We ran PET-OMat-S (machine-learned potential) on Ta2AsPO10 [C2] and found that its E<sub>mix</sub> (ref. TaPO<sub>5</sub> and TaAsO<sub>5</sub>, both C2/c) is 4.897 meV atom⁻¹.